Simulation summary

At the RPBE + transition-state theory with a kT/h prefactor level, a Si dangling bond bonded to two O atoms and one Si atom near the interface between SiO2 and Si(110) (1.4 Å into the amorphous SiO2 from interface 1, total charge 0, reaction: Si-H + HF → Si-F + H2) (remark: one path at one site in one model; the products have a lower arrangement; not checked against measurements) shows a decadic logarithm of the ZPVE-corrected rate constant of the reverse reaction in s⁻¹ at 125 °C of -9.7 and a decadic logarithm of the ZPVE-corrected rate constant of the reverse reaction in s⁻¹ at 400 °C of -0.2.